{"formula": "γ-Si3N4", "sg": "Fd-3m", "case": "at 1.5 GPa", "xc": "PET-OMAD-S (machine-learned potential)", "enthalpy difference with respect to the P31c structure [meV atom⁻¹]": 55.64}